DFT results

At the WC level, the barium oxide BaO (space group P6_3/m) (remark: doubtful: it includes the strain energy of another functional's geometry) shows an energy relative to the rock-salt phase of 119.4 meV per atom.
At the RPA@r2SCAN level, the rubidium chloride RbCl (space group P6_3/mmc) shows an energy relative to the rock-salt phase of 24.71 meV per atom.
At the DFT-PBEsol level, CsCl-type CaO shows an energy relative to the rock-salt phase of 460.3 meV per atom.
According to DFT (LDA), RbI (space group P63/mmc) has an energy relative to the rock-salt phase of 20.04 meV per atom.
According to TM, the strontium oxide SrO (space group P6_3/mmc) (started as P63/mmc) has an energy relative to the rock-salt phase of 111.8 meV per atom.